DFT results

| crystal | symmetry | system | method | remark | result | expt. |
|---|---|---|---|---|---|---|
| Ag2SiSe3 | C2/c, monoclinic | - | HISS | - | theoretical min. direct gap 1.553 eV | - |
| D019 Fe3Sn | P63/mmc | +1% uniaxial strain along [1-100] | DFT (PBEsol) | without LO-TO splitting | highest Γ-point phonon frequency 270 1/cm | - |
| TaLaBa2O6 | C2/m, monoclinic | (001) plane strained biaxially by -2% | DFT (r2SCAN) | without LO-TO splitting | highest Γ-point phonon frequency 795 1/cm | - |
| Ga2In2BAs5 | I-4m2, tetragonal | - | DFT (r2SCAN) | - | unit-cell parameter a 3.968 angstrom; c lattice constant 29.11 angstrom; mass density 5.466 g/cm3; average distance from each atom to its closest neighbor 2.416 angstrom | - |
| Bi2PbO4 | R-3m, rhombohedral | - | rVV10 | - | volume per atom 20.1 Å³/atom | - |
| Rh2IrHf | P4/mmm, tetragonal | - | PET-OMAD-S (machine-learned potential) | - | stiffness matrix element C44 163.9 GPa; νH 0.276; longitudinal acoustic velocity (polycrystalline average) 5.077 km/s; aggregate shear-wave velocity VS 2.822 km/s; ΘD (elastic) 380.7 K | - |
| Fe5Al3 | Im-3m | - | DFT (PBEsol) | - | formation energy -0.27 eV atom⁻¹ | - |
| Ba3Sr3B2P2O6 | P-6m2 | - | DFT (r2SCAN) | - | me* 1.00 m_e | - |
| HfSnO3 | R-3c, rhombohedral | - | DFT (LDA) | - | volume per atom 13.1 Å³/atom | - |
| Al3Ge | Pm-3m, cubic | - | PBEsol+D3(BJ) | - | volume per atom 16.1 Å³/atom | - |
| SnCsBr3 | I4/mcm, tetragonal | - | hybrid DFT (HSE06) | - | volume per atom 39.8 Å³/atom | - |
| In2SSe2 | Imm2, orthorhombic | - | PET-OMat-S (machine-learned potential) | - | K0 19 GPa | - |
| L12 Pt3Ag | Pm-3m | - | rev-vdW-DF2 | without LO-TO splitting | highest Γ-point phonon frequency 203 1/cm | - |
| CsNaLiP | R3m | - | B3PW91 | - | theoretical min. direct gap 1.177 eV | - |
| tetradymite-type Bi2Te2Se | R-3m | +3% uniaxial strain along [1-100] | evGW@r2SCAN | - | theoretical min. direct gap 0.511 eV | Bi2Te2Se (R-3m): band gap 0.3 eV (n-type) |
| TaInO4 | C2/m, monoclinic | - | GW (G0W0 from r2SCAN) | - | theoretical min. direct gap 5.743 eV | - |
| GaIn3Mg2O8 | R-3m, rhombohedral | - | MACE-MPA-0 (machine-learned potential) | - | formation energy -2.07 eV atom⁻¹ | - |
| Zn2MgPbSe2Te2 | Cm, monoclinic | - | hybrid DFT (HSE06) | - | formation energy -0.72 eV atom⁻¹ | - |
| Sr2SiN2F2 | P-3m1, trigonal | - | DFT (r2SCAN) | - | volume per atom 18.3 Å³/atom | - |
| AgHfSc4 | P4/mmm, tetragonal | - | DFT (r2SCAN) | - | volume per atom 22.9 Å³/atom | - |
| AlSc3N4 | Pm-3m, cubic | uniaxial [001] strain of -2.25%, laterally clamped | hybrid DFT (HSE06) | - | average distance from each atom to its closest neighbor 2.156 angstrom; d_min(Al–first shell) 2.156 angstrom; distance from Al to its farthest first-shell neighbor 2.205 angstrom | - |
| La2SrO2F4 | I4/mmm, tetragonal | - | SevenNet-0+D3(BJ) (machine-learned potential) | doubtful: the cell is unstable against strain in DFT | K0 95 GPa | - |
| Bi2CdCa2 | Cmc21, orthorhombic | lattice parameters set to Sr2CdBi2 values | PET-OMat-S (machine-learned potential) | - | lowest optical-branch frequency at the BZ center (negative for an imaginary mode) 11.46 1/cm | - |
| BaSrBiAsO6 | R3 | - | DFT (PBEsol) | without LO-TO splitting | highest Γ-point phonon frequency 662 1/cm | - |